Crystal; Case; Method; Remark; O 1s XPS binding energy shift (initial-state approximation) referenced to the mean of all O sites in the defect-free film [eV]; Initial-state ΔBE(O 1s) vs. the same atom without the defect [eV]
In-Ga-Zn oxide (amorphous, 1:2:1 metal atomic ratio); "O atom (bonded to 1 In, 1 Ga and 1 Zn; 3.10 Å from the defect) at an O vacancy holding two H (charge 0; as two H on metals; the missing O was bonded to 2 Ga and 1 Zn; nearest metals Ga at 1.7 Å, Zn at 2.6 Å, Ga at 2.6 Å, Ga at 3.1 Å and Ga at 3.1 Å)"; DFT-r2SCAN; "not checked against measurements; a learned potential made the glass; includes a lasting rearrangement of the glass; with the core hole its sign may differ"; -1.09; -0.40
amorphous In-Ga-O with In:Ga = 1:2; "O atom (bonded to 1 In and 2 Ga; 2.97 Å from the defect) at an O vacancy holding one H (charge -1; as H on metal; the missing O was bonded to 2 In and 1 Ga; nearest metals In at 1.6 Å, Ga at 1.8 Å, In at 2.5 Å, Ga at 3.1 Å and Ga at 3.3 Å)"; DFT-r2SCAN; "not checked against measurements; a learned potential made the glass; metals trap two of the electrons, and in HSE06 such forms are almost never as stable as charge +1; without the cell's charged background, about 0.2 eV higher per unit of positive charge; with the core hole its sign may differ"; 0.17; -0.14
amorphous In-Ga-Zn oxide (In:Ga:Zn = 2:1:3); "O atom (bonded to 1 Ga and 2 Zn; to 1 In and 3 Zn without the defect; 2.83 Å from the defect) at interstitial H (charge -1; as H on metal; nearest metals Zn at 1.7 Å, Zn at 1.7 Å, Zn at 2.6 Å, Zn at 2.7 Å and Zn at 3.0 Å)"; DFT-r2SCAN; "not checked against measurements; a learned potential made the glass; usually not the lowest form at this charge; includes a lasting rearrangement of the glass; without the cell's charged background, about 0.2 eV higher per unit of positive charge; with the core hole its sign may differ"; -0.33; -0.55
amorphous Ga-Zn-O with Ga:Zn = 1:1; "O atom (bonded to 2 Ga and 1 Zn; 3.97 Å from the defect) at an O vacancy holding one H (charge -1; as H on metal; the missing O was bonded to 2 Ga and 1 Zn; nearest metals Ga at 1.2 Å, Ga at 1.8 Å, Zn at 2.1 Å, Ga at 3.4 Å and Ga at 3.7 Å)"; DFT-r2SCAN; "not checked against measurements; a learned potential made the glass; metals trap two of the electrons; without the cell's charged background, about 0.2 eV higher per unit of positive charge; with the core hole its sign may differ"; 0.20; 0.08